Relaxed structures from a DFT study of these cases:
- a 2-atom Re cluster on α-cristobalite SiO2(101) with 2.4 OSiMe3 and 2.4 OH per nm²
- a single Re adatom on α-cristobalite SiO2(101) with 2.4 OSiMe3 and 2.4 OH per nm²
- a 3-atom Re cluster on α-cristobalite SiO2(101) with 2.4 OSiMe3 and 2.4 OH per nm²
- a 4-atom Re cluster on α-cristobalite SiO2(101) with 2.4 OSiMe3 and 2.4 OH per nm²
- a 5-atom Re cluster on α-cristobalite SiO2(101) with 2.4 OSiMe3 and 2.4 OH per nm²
- a 6-atom Re cluster on α-cristobalite SiO2(101) with 2.4 OSiMe3 and 2.4 OH per nm²

They can include metastable forms and reference structures, such as a clean host or a free molecule. Learned potentials proposed many of the starting structures, and made any amorphous part.

A slab (C12H48O64Re3Si36, net moment 1 μB), relaxed in rev-vdW-DF2 with the first 40 atoms held:
163
Lattice="12.8567 0 0 -2.0524 12.6918 0 0 0 30.6" pbc="T T F"
H 7.08 2.814 2
H 3.353 5.987 2
H -0.375 9.16 2
H 8.755 12.333 2
H 1.73 0.184 2.474
H 10.859 3.357 2.474
H 7.132 6.53 2.474
H 3.405 9.703 2.474
O 5.86 1.102 3.332
O 2.133 4.275 3.332
O 11.262 7.448 3.332
O 7.535 10.621 3.332
Si 6.589 2.542 3.355
Si 2.862 5.715 3.355
Si -0.866 8.888 3.355
Si 8.264 12.061 3.355
Si 2.254 0.294 3.843
O 9.266 0.518 3.774
Si 11.383 3.467 3.843
O 5.539 3.691 3.774
Si 7.656 6.64 3.843
O 1.812 6.864 3.774
Si 3.929 9.813 3.843
O 10.942 10.037 3.774
O 0 2.816 3.898
O 9.129 5.989 3.898
O 5.402 9.162 3.898
O 1.675 12.335 3.898
Si 5.232 0.017 4.345
O 2.383 1.84 4.29
Si 1.505 3.19 4.345
O 11.512 5.013 4.29
Si 10.634 6.363 4.345
O 7.785 8.186 4.29
Si 6.907 9.536 4.345
O 4.058 11.358 4.29
O 7.806 2.577 4.414
O 4.078 5.75 4.414
O 0.351 8.923 4.414
O 9.48 12.096 4.414
Si 9.107 1.721 4.847
O 10.421 2.672 4.893
Si 5.379 4.889 4.867
O 6.69 5.848 4.891
Si 1.647 8.065 4.859
O 2.965 9.014 4.891
Si 10.778 11.226 4.871
O -0.774 12.197 4.894
O 5.262 0.648 5.843
O 10.704 7.015 5.836
O 1.537 3.78 5.866
O 6.924 10.166 5.863
O 8.885 1.107 6.326
O 1.397 7.467 6.345
O 10.575 10.578 6.349
O 5.185 4.301 6.369
O 9.515 5.165 7.242
Si 4.747 0.307 7.349
Si 10.181 6.645 7.326
O 5.729 8.345 7.307
O 2.003 11.534 7.33
Si 1.077 3.505 7.395
Si 6.432 9.809 7.376
O 0.374 2.043 7.515
O 3.559 6.88 7.743
O 11.05 0.535 7.775
Si 9.574 1.221 7.786
O 3.676 1.442 7.803
O -0.018 4.619 7.832
Si 2.098 7.593 7.805
O 9.056 7.716 7.795
Si -1.611 10.656 7.835
O 7.346 3.781 7.86
Si 5.845 4.401 7.855
O -0.122 10.017 7.854
O 5.345 10.882 7.946
O 9.745 2.756 8.288
Si 8.871 4.125 8.316
Si 5.025 7.285 8.321
O 2.299 9.124 8.307
O -1.484 12.224 8.264
O 6.009 0.381 8.371
Si 12.525 0.863 8.35
O 2.325 3.601 8.427
O 5.946 5.943 8.383
O 11.396 6.718 8.409
O 7.671 9.837 8.439
Si 1.361 10.475 8.399
O 8.637 0.405 8.806
Si 3.576 2.648 8.889
O 4.929 3.552 8.885
Si -0.16 5.855 8.874
O 1.158 6.808 8.873
Si 8.931 8.914 8.896
O 10.297 9.819 8.87
Si 5.225 12.205 8.892
O 8.98 4.694 9.843
O 4.935 7.868 9.847
O 1.361 11.098 9.884
O 12.318 1.301 9.964
H 4.39 8.663 9.981
H 8.403 5.434 10.096
H -0.011 2.041 10.326
O 3.326 2.075 10.371
O -0.327 5.306 10.392
O 8.751 8.268 10.367
H 7.435 2.405 10.526
H 0.512 10.967 10.469
O 5.081 11.876 10.474
H -0.178 8.324 10.797
H 6.541 6.186 10.894
H 10.92 7.845 10.936
H 6.277 9.814 11.03
H 9.789 1.322 11.138
H 5.848 1.856 11.097
H 7.865 12.201 11.152
C 6.912 1.919 11.362
H 0.865 3.507 11.421
H 3.733 5.001 11.42
C -0.962 7.87 11.45
Re 10.152 12.316 11.537
Re -1.387 10.211 11.607
Si 7.623 0.227 11.707
C 9.515 0.406 11.683
C 7.088 6.41 11.82
H 2.015 6.751 11.841
Si 7.912 8.095 11.821
Si 3.14 2.627 11.942
H 5.161 4.064 11.896
Si -0.375 6.12 11.851
H 7.798 5.597 12.041
C 6.703 9.494 11.988
C 4.097 4.228 12.114
H 0.821 1.866 12.217
H 7.019 2.573 12.242
C 1.306 2.863 12.201
H 7.231 10.349 12.434
H 10.306 5.118 12.461
H -0.974 8.385 12.466
C 1.312 6.377 12.602
H 6.339 6.394 12.627
H 9.931 0.439 12.706
H 5.872 9.218 12.654
H 3.357 0.329 12.81
C 11.298 5.173 12.932
C 3.747 1.315 13.117
H 11.66 4.141 13.061
H 4.019 4.631 13.136
H 1.743 5.478 13.056
H 4.841 1.264 13.168
H 1.083 3.322 13.176
H 3.927 11.855 13.225
H 9.766 7.333 13.345
C 9.042 8.156 13.304
Re -1.464 11.658 13.255
C 4.961 12.216 13.325
H 1.232 7.15 13.384
H 9.588 9.114 13.379
H 5.583 11.382 13.676
H 11.195 5.622 13.931
H 7.028 0.304 14.102
H 3.371 1.52 14.132
H 8.397 8.067 14.197

A slab (C12H48O64Re4Si36, net moment 2 μB), relaxed in r2SCAN+rVV10 with the first 40 atoms held:
164
Lattice="12.8567 0 0 -2.0524 12.6918 0 0 0 30.6" pbc="T T F"
H 7.08 2.814 2
H 3.353 5.987 2
H -0.375 9.16 2
H 8.755 12.333 2
H 1.73 0.184 2.474
H 10.859 3.357 2.474
H 7.132 6.53 2.474
H 3.405 9.703 2.474
O 5.86 1.102 3.332
O 2.133 4.275 3.332
O 11.262 7.448 3.332
O 7.535 10.621 3.332
Si 6.589 2.542 3.355
Si 2.862 5.715 3.355
Si -0.866 8.888 3.355
Si 8.264 12.061 3.355
Si 2.254 0.294 3.843
O 9.266 0.518 3.774
Si 11.383 3.467 3.843
O 5.539 3.691 3.774
Si 7.656 6.64 3.843
O 1.812 6.864 3.774
Si 3.929 9.813 3.843
O 10.942 10.037 3.774
O 0 2.816 3.898
O 9.129 5.989 3.898
O 5.402 9.162 3.898
O 1.675 12.335 3.898
Si 5.232 0.017 4.345
O 2.383 1.84 4.29
Si 1.505 3.19 4.345
O 11.512 5.013 4.29
Si 10.634 6.363 4.345
O 7.785 8.186 4.29
Si 6.907 9.536 4.345
O 4.058 11.358 4.29
O 7.806 2.577 4.414
O 4.078 5.75 4.414
O 0.351 8.923 4.414
O 9.48 12.096 4.414
Si 9.104 1.722 4.838
Si 5.376 4.892 4.846
Si 1.649 8.069 4.838
O 10.411 2.672 4.867
O 6.682 5.844 4.866
O 2.957 9.017 4.866
Si 10.777 11.235 4.855
O -0.774 12.189 4.867
O 5.278 0.622 5.844
O 1.501 3.803 5.85
O 10.694 6.997 5.828
O 6.942 10.163 5.84
O 8.893 1.127 6.318
O 5.175 4.299 6.333
O 1.434 7.481 6.319
O 10.58 10.641 6.346
O 9.63 5.058 7.215
O 5.867 8.236 7.231
Si 4.836 0.197 7.339
O 0.507 1.889 7.334
Si 10.263 6.543 7.313
Si 6.499 9.719 7.328
O 2.101 11.424 7.266
Si 1.121 3.384 7.367
O 11.104 0.59 7.677
O 7.383 3.771 7.698
O 3.641 6.932 7.67
Si 9.601 1.164 7.766
Si 5.878 4.34 7.788
Si 2.145 7.528 7.765
O -0.122 10.085 7.79
Si -1.629 10.662 7.83
O 3.752 1.259 7.888
O 9.135 7.56 7.863
O 5.392 10.732 7.924
O 0.02 4.382 8.011
O 6.111 0.234 8.329
Si 12.561 0.884 8.321
O 2.435 3.476 8.3
Si 8.873 4.069 8.253
O 11.533 6.6 8.301
Si 5.113 7.236 8.257
O 2.225 9.038 8.348
O 7.762 9.752 8.331
Si 1.376 10.417 8.311
O 9.677 2.673 8.352
O 5.945 5.855 8.364
O -1.552 12.171 8.416
O 8.727 0.237 8.743
Si 3.652 2.559 8.839
O 5.019 3.422 8.795
O 1.287 6.6 8.751
Si 8.988 8.838 8.843
O 10.329 9.739 8.809
Si -0.078 5.746 8.884
Si 5.317 12.058 8.855
O 8.873 4.7 9.748
O 12.477 1.467 9.829
O 5.072 7.847 9.761
O 1.399 11.033 9.811
H 8.443 5.551 9.872
H 4.647 8.7 9.898
H 12.082 2.331 9.975
H 0.72 11.669 10.051
O 3.385 2.086 10.349
O 8.692 8.275 10.319
H 0.174 8.534 10.341
O 5.155 11.647 10.4
O -0.278 5.45 10.452
H 7.683 2.093 10.747
H 11.337 8.31 10.762
H 5.991 1.664 10.999
C -0.502 8.226 11.143
H 9.912 0.197 11.299
C 6.989 1.608 11.439
H 2.396 6.777 11.392
H 6.395 9.834 11.441
H 0.972 3.692 11.503
H 4.065 4.916 11.481
H 7.026 5.935 11.691
Si -0.045 6.521 11.728
Si 5.459 12.542 11.784
Si 3.176 2.648 11.888
Si 8.129 8.114 11.856
H 5.34 3.811 11.997
H -0.363 8.95 11.958
H 0.82 2.034 12.11
H 8.735 5.684 12.082
H 5.707 8.367 12.135
C 1.385 2.965 12.204
C 4.301 4.098 12.167
C 1.74 6.581 12.243
C 6.562 9.043 12.172
C 7.282 12.551 12.164
C 7.873 6.325 12.264
H 9.778 9.785 12.319
H 3.34 0.298 12.363
H 6.995 2.197 12.361
H 7.674 11.581 12.47
H 2.071 5.668 12.736
H 3.427 11.558 12.807
H 10.71 5.819 12.855
C 9.505 8.878 12.907
H 9.545 0.554 12.982
C 3.685 1.177 12.96
H 1.857 7.408 12.952
H 10.345 8.178 12.97
H 4.756 1.047 13.091
C 11.765 5.885 13.125
C 4.452 11.752 13.133
H 1.232 3.336 13.221
H 4.212 4.486 13.185
H 6.595 9.498 13.164
H 7.606 6.236 13.321
H -0.768 4.881 13.408
H 4.872 10.791 13.427
H 9.109 9.145 13.913
H 3.219 1.309 13.977
H -0.998 6.529 14.004
Re 11.061 10.284 14.024
Re 0.164 12.179 13.969
H 4.409 12.374 14.031
Re -1.835 12.303 15.016
Re 0.198 10.227 15.103

A slab (C12H48O64Re4Si36, net moment 2 μB), relaxed in r2SCAN+rVV10 with the first 40 atoms held:
164
Lattice="12.8567 0 0 -2.0524 12.6918 0 0 0 30.6" pbc="T T F"
H 7.08 2.814 2
H 3.353 5.987 2
H -0.375 9.16 2
H 8.755 12.333 2
H 1.73 0.184 2.474
H 10.859 3.357 2.474
H 7.132 6.53 2.474
H 3.405 9.703 2.474
O 5.86 1.102 3.332
O 2.133 4.275 3.332
O 11.262 7.448 3.332
O 7.535 10.621 3.332
Si 6.589 2.542 3.355
Si 2.862 5.715 3.355
Si -0.866 8.888 3.355
Si 8.264 12.061 3.355
Si 2.254 0.294 3.843
O 9.266 0.518 3.774
Si 11.383 3.467 3.843
O 5.539 3.691 3.774
Si 7.656 6.64 3.843
O 1.812 6.864 3.774
Si 3.929 9.813 3.843
O 10.942 10.037 3.774
O 0 2.816 3.898
O 9.129 5.989 3.898
O 5.402 9.162 3.898
O 1.675 12.335 3.898
Si 5.232 0.017 4.345
O 2.383 1.84 4.29
Si 1.505 3.19 4.345
O 11.512 5.013 4.29
Si 10.634 6.363 4.345
O 7.785 8.186 4.29
Si 6.907 9.536 4.345
O 4.058 11.358 4.29
O 7.806 2.577 4.414
O 4.078 5.75 4.414
O 0.351 8.923 4.414
O 9.48 12.096 4.414
Si 9.105 1.723 4.838
Si 5.376 4.893 4.845
Si 1.648 8.07 4.835
O 10.411 2.672 4.866
O 6.682 5.845 4.866
O 2.957 9.017 4.867
Si 10.779 11.234 4.859
O -0.774 12.19 4.865
O 1.503 3.807 5.847
O 10.705 7 5.825
O 6.931 10.17 5.839
O 5.271 0.593 5.855
O 8.886 1.143 6.321
O 5.169 4.304 6.331
O 1.419 7.475 6.311
O 10.604 10.636 6.353
O 9.601 5.064 7.187
O 5.812 8.267 7.217
O 0.523 1.878 7.322
Si 10.247 6.542 7.298
Si 6.468 9.739 7.324
Si 4.828 0.215 7.364
Si 1.115 3.379 7.358
O 2.091 11.442 7.362
O 11.097 0.63 7.677
O 7.364 3.779 7.711
O 3.616 6.914 7.671
Si 9.593 1.191 7.768
Si 5.865 4.365 7.788
Si 2.121 7.511 7.759
O 9.12 7.57 7.827
O 3.758 1.31 7.863
O -0.135 10.085 7.879
Si -1.64 10.671 7.855
O 5.376 10.761 7.932
O -0.017 4.358 7.985
Si 8.855 4.092 8.249
Si 5.087 7.25 8.246
O 6.107 0.271 8.35
Si 12.557 0.901 8.323
O 2.412 3.499 8.309
O 5.946 5.887 8.343
O 11.498 6.578 8.312
O 7.726 9.745 8.335
O 9.655 2.696 8.369
O 2.193 9.011 8.361
Si 1.371 10.414 8.382
O -1.593 12.177 8.432
O 8.727 0.254 8.743
O 1.258 6.569 8.729
Si 3.641 2.59 8.835
O 4.996 3.473 8.804
Si 8.961 8.834 8.823
O 10.294 9.745 8.814
Si -0.105 5.715 8.866
Si 5.311 12.087 8.865
O 8.864 4.76 9.729
O 5.04 7.862 9.75
O 12.474 1.515 9.821
H 8.486 5.642 9.816
O 1.438 11.099 9.847
H 12.084 2.385 9.942
H 4.606 8.712 9.877
H 0.114 8.438 10.149
O 3.389 2.116 10.345
O 8.665 8.228 10.286
O -0.285 5.409 10.438
O 5.171 11.693 10.42
H 7.809 2.133 10.65
H 0.956 10.742 10.601
H 11.308 8.269 10.678
H 6.122 1.753 10.983
C -0.514 8.199 11.01
H 10.032 0.153 11.153
H 4.047 5.008 11.345
H 2.404 6.79 11.285
C 7.135 1.689 11.387
H 6.395 9.853 11.464
H 1.035 3.713 11.56
Si -0.031 6.525 11.669
H 5.378 3.944 11.799
Si 8.153 8.145 11.846
H -0.33 8.96 11.783
Si 5.58 12.62 11.758
Si 3.258 2.716 11.872
H 7.092 5.947 11.857
C 4.347 4.216 12.034
C 7.42 12.567 12.049
H 8.828 5.74 12.103
H 5.723 8.346 12.083
H 9.763 9.898 12.148
H 0.908 2.065 12.184
C 1.759 6.63 12.152
C 6.565 9.034 12.163
H 7.191 2.312 12.284
C 1.473 2.999 12.261
C 7.974 6.371 12.348
H 4.05 0.396 12.383
H 7.769 11.587 12.376
H 2.11 5.749 12.689
H 9.75 0.583 12.836
H 1.874 7.497 12.814
C 9.537 9.02 12.8
H 10.749 5.905 12.894
H 10.4 8.344 12.872
C 3.964 1.341 12.961
H 4.323 4.629 13.046
H 3.624 11.663 12.983
C 11.814 5.966 13.122
H 5.001 1.537 13.239
H 6.574 9.445 13.175
C 4.662 11.912 13.214
H 1.341 3.378 13.277
H -0.722 4.972 13.445
H 7.802 6.307 13.426
Re 0.264 12.39 13.526
H 5.137 10.996 13.565
Re -1.655 10.435 13.723
H 9.183 9.343 13.802
H 3.474 1.234 13.989
H -0.91 6.653 13.964
H 4.658 12.613 14.053
Re 0.488 10.363 14.476
Re -1.561 12.366 14.87

A slab (C12H48O64Re4Si36, net moment 2 μB), relaxed in r2SCAN+rVV10 with the first 40 atoms held:
164
Lattice="12.8567 0 0 -2.0524 12.6918 0 0 0 30.6" pbc="T T F"
H 7.08 2.814 2
H 3.353 5.987 2
H -0.375 9.16 2
H 8.755 12.333 2
H 1.73 0.184 2.474
H 10.859 3.357 2.474
H 7.132 6.53 2.474
H 3.405 9.703 2.474
O 5.86 1.102 3.332
O 2.133 4.275 3.332
O 11.262 7.448 3.332
O 7.535 10.621 3.332
Si 6.589 2.542 3.355
Si 2.862 5.715 3.355
Si -0.866 8.888 3.355
Si 8.264 12.061 3.355
Si 2.254 0.294 3.843
O 9.266 0.518 3.774
Si 11.383 3.467 3.843
O 5.539 3.691 3.774
Si 7.656 6.64 3.843
O 1.812 6.864 3.774
Si 3.929 9.813 3.843
O 10.942 10.037 3.774
O 0 2.816 3.898
O 9.129 5.989 3.898
O 5.402 9.162 3.898
O 1.675 12.335 3.898
Si 5.232 0.017 4.345
O 2.383 1.84 4.29
Si 1.505 3.19 4.345
O 11.512 5.013 4.29
Si 10.634 6.363 4.345
O 7.785 8.186 4.29
Si 6.907 9.536 4.345
O 4.058 11.358 4.29
O 7.806 2.577 4.414
O 4.078 5.75 4.414
O 0.351 8.923 4.414
O 9.48 12.096 4.414
Si 9.108 1.727 4.83
Si 5.374 4.887 4.845
Si 1.652 8.067 4.843
Si 10.767 11.235 4.843
O 10.413 2.674 4.863
O 6.679 5.841 4.865
O 2.951 9.027 4.867
O -0.771 12.175 4.868
O 1.562 3.817 5.837
O 10.699 6.988 5.833
O 5.31 0.592 5.862
O 6.905 10.154 5.858
O 8.908 1.142 6.311
O 5.162 4.235 6.304
O 1.476 7.479 6.335
O 10.459 10.638 6.309
O 0.537 1.828 7.173
O 9.527 5.064 7.151
Si 1.131 3.325 7.314
Si 10.226 6.515 7.303
O 5.854 8.261 7.28
O 2.127 11.413 7.296
Si 4.864 0.196 7.361
Si 6.52 9.723 7.378
O -0.18 10.073 7.505
O 11.115 0.618 7.691
Si 9.624 1.215 7.75
O 7.346 3.676 7.723
Si -1.678 10.649 7.75
Si 5.854 4.301 7.763
O 3.645 6.975 7.801
Si 2.12 7.455 7.814
O 3.766 1.243 7.887
O -0.029 4.287 7.902
O 9.137 7.554 7.874
O 5.469 10.751 8.074
Si 12.614 0.882 8.238
Si 8.829 4.079 8.233
O 5.993 5.832 8.234
Si 1.234 10.41 8.164
O 9.705 2.724 8.331
O 2.375 3.398 8.337
O 11.484 6.488 8.313
Si 5.166 7.223 8.328
O 7.817 9.75 8.343
O -1.553 12.146 8.337
O 6.093 0.201 8.41
O 2.021 8.992 8.42
O 8.721 0.316 8.717
O 1.231 6.482 8.722
O 4.959 3.444 8.793
Si -0.123 5.607 8.835
O 10.392 9.705 8.785
Si 3.63 2.526 8.873
Si 9.033 8.825 8.869
Si 5.353 12.109 8.937
O -0.195 1.535 9.716
O 8.847 4.752 9.71
O 0.952 10.899 9.705
H 12.354 2.438 9.849
O 5.291 7.724 9.836
H 8.326 5.549 9.853
H 7.32 2.32 10.043
H 1.377 11.665 10.117
H 4.477 8.168 10.274
O 3.404 1.997 10.363
O -0.305 5.154 10.368
O 8.814 8.29 10.36
H -0.167 8.112 10.517
O 5.381 11.989 10.588
Re 2.452 9.347 10.683
H 10.166 1.604 10.792
H 8.31 12.552 10.811
H 10.99 7.878 10.937
H 6.338 9.568 10.932
C 7.167 2.076 11.094
H 6.094 1.938 11.239
C -0.849 7.781 11.307
C 9.929 0.7 11.356
H 6.565 6.417 11.356
Si 8.085 0.55 11.603
H 0.93 3.402 11.634
H 3.886 4.755 11.557
Re 4.252 10.336 11.615
H 7.489 2.94 11.68
Si -0.42 6.042 11.781
H 2.019 6.045 11.867
Si 8.112 8.272 11.867
C 6.894 9.674 11.875
H 7.409 10.636 11.894
Si 3.178 2.406 11.961
H 0.83 1.691 12.051
C 7.306 6.622 12.131
H -0.699 8.469 12.142
H 5.208 3.815 12.229
H 8.038 5.811 12.168
H 10.436 0.768 12.322
C 1.358 2.622 12.266
C 4.131 3.978 12.288
H 10.221 5.109 12.291
Re 2.857 8.045 12.486
H 4.793 0.656 12.702
C 1.246 6.085 12.655
H 6.218 9.588 12.743
H 3.134 0.107 12.834
C 11.179 5.151 12.815
C 3.786 0.976 12.978
H 11.509 4.123 12.988
H 9.948 9.517 12.977
H 6.776 6.626 13.088
H 1.235 7.074 13.215
C 9.375 8.611 13.187
H 1.174 2.885 13.311
H 3.91 4.377 13.281
H 10.078 7.791 13.328
Re 2.786 10.175 13.328
C 7.784 0.155 13.388
H 1.437 5.289 13.374
H 6.739 0.001 13.655
H 6.286 11.973 13.734
H 11.026 5.621 13.788
H 8.165 1.021 13.945
H 3.786 1.22 14.044
H 8.847 8.762 14.133

A slab (C12H48O64Re4Si36), relaxed in r2SCAN+rVV10 with the first 40 atoms held:
164
Lattice="12.8567 0 0 -2.0524 12.6918 0 0 0 30.6" pbc="T T F"
H 7.08 2.814 2
H 3.353 5.987 2
H -0.375 9.16 2
H 8.755 12.333 2
H 1.73 0.184 2.474
H 10.859 3.357 2.474
H 7.132 6.53 2.474
H 3.405 9.703 2.474
O 5.86 1.102 3.332
O 2.133 4.275 3.332
O 11.262 7.448 3.332
O 7.535 10.621 3.332
Si 6.589 2.542 3.355
Si 2.862 5.715 3.355
Si -0.866 8.888 3.355
Si 8.264 12.061 3.355
Si 2.254 0.294 3.843
O 9.266 0.518 3.774
Si 11.383 3.467 3.843
O 5.539 3.691 3.774
Si 7.656 6.64 3.843
O 1.812 6.864 3.774
Si 3.929 9.813 3.843
O 10.942 10.037 3.774
O 0 2.816 3.898
O 9.129 5.989 3.898
O 5.402 9.162 3.898
O 1.675 12.335 3.898
Si 5.232 0.017 4.345
O 2.383 1.84 4.29
Si 1.505 3.19 4.345
O 11.512 5.013 4.29
Si 10.634 6.363 4.345
O 7.785 8.186 4.29
Si 6.907 9.536 4.345
O 4.058 11.358 4.29
O 7.806 2.577 4.414
O 4.078 5.75 4.414
O 0.351 8.923 4.414
O 9.48 12.096 4.414
Si 9.105 1.72 4.836
Si 5.376 4.893 4.849
Si 1.648 8.067 4.836
O 10.406 2.677 4.866
O 6.68 5.849 4.867
O 2.957 9.016 4.867
Si 10.776 11.227 4.855
O -0.776 12.184 4.867
O 5.248 0.644 5.835
O 1.571 3.873 5.814
O 10.676 7.005 5.828
O 6.925 10.171 5.839
O 8.902 1.096 6.304
O 5.195 4.31 6.343
O 1.42 7.471 6.313
O 10.603 10.565 6.333
O 0.324 2.077 7.149
Si 4.784 0.286 7.34
Si 1.058 3.502 7.304
O 9.457 5.265 7.329
Si 10.218 6.688 7.34
O 5.823 8.35 7.341
Si 6.467 9.83 7.347
O 2.077 11.505 7.332
O 11.081 0.586 7.742
Si 9.611 1.238 7.747
O 3.618 6.932 7.669
O 7.328 3.791 7.848
Si 5.827 4.383 7.829
O 0.004 4.598 7.839
Si 2.137 7.571 7.752
O 9.199 7.843 7.838
Si -1.557 10.785 7.78
O 3.691 1.351 7.856
O -0.107 10.091 7.869
O 5.388 10.899 7.898
O -1.419 12.356 8.045
Si 12.584 0.998 8.195
O 9.727 2.786 8.182
O 6.068 0.385 8.316
O 2.296 3.495 8.343
Si 8.846 4.127 8.306
O 11.481 6.731 8.338
Si 5.065 7.282 8.295
O 2.291 9.095 8.259
O 5.923 5.915 8.367
O 7.733 9.93 8.351
Si 1.406 10.452 8.365
O 8.68 0.424 8.783
O 4.891 3.517 8.813
Si -0.109 5.853 8.844
O 1.24 6.749 8.801
Si 5.282 12.222 8.827
Si 3.546 2.609 8.855
Si 8.973 9.054 8.871
O 10.331 10.015 8.904
O -0.18 1.701 9.64
O 4.963 7.846 9.816
O 8.944 4.583 9.857
O 1.453 11.014 9.873
H 4.489 8.672 9.953
H 8.322 5.24 10.18
H 12.481 1.121 10.432
O 3.309 2.101 10.375
O -0.308 5.435 10.381
O 8.765 8.535 10.374
H 0.58 11.009 10.395
O 5.09 11.829 10.382
H -0.225 8.481 10.513
H 7.585 2.263 10.564
H 6.792 6.213 10.841
H 10.937 8.004 10.785
H 5.894 1.907 10.919
H 3.618 5.189 10.945
Re 10.738 10.803 10.994
C -0.932 8.074 11.243
H 6.325 9.981 11.183
H 9.683 0.717 11.251
C 6.91 1.847 11.315
H 0.788 3.597 11.394
H 5.089 4.354 11.449
Re -0.693 12.471 11.634
Si 7.374 0.093 11.714
C 4.043 4.53 11.708
H 2.038 7.004 11.736
Si 3.141 2.907 11.837
Si -0.346 6.371 11.754
C 7.328 6.449 11.765
Si 7.959 8.204 11.805
H 8.108 5.711 11.966
C 6.514 9.347 12.048
C 9.235 0.151 12.097
H -0.967 8.757 12.103
H 7.535 11.765 12.12
Re 9.469 12.338 12.064
H 6.973 2.489 12.198
C 1.326 3.064 12.177
H 5.605 8.776 12.245
H 0.848 2.069 12.281
H 10.371 5.392 12.486
C 1.344 6.617 12.486
H 6.59 6.341 12.566
H 4.018 5.069 12.658
H 3.315 11.944 12.822
C 11.371 5.475 12.916
H 1.77 5.709 12.907
H 6.705 9.987 12.912
H 9.393 0.677 13.045
H 4.959 1.777 13.132
H 1.161 3.556 13.139
H 11.744 4.459 13.064
C 4.366 12.035 13.109
H 3.45 0.84 13.183
C 3.874 1.854 13.181
H 9.954 7.681 13.203
C 9.126 8.386 13.233
H 1.276 7.361 13.285
H 9.535 9.405 13.275
H 4.732 11.036 13.344
Re -1.649 11.835 13.524
H 11.294 5.954 13.894
H 4.416 12.642 14.015
H 3.604 2.287 14.148
H 8.566 8.206 14.157
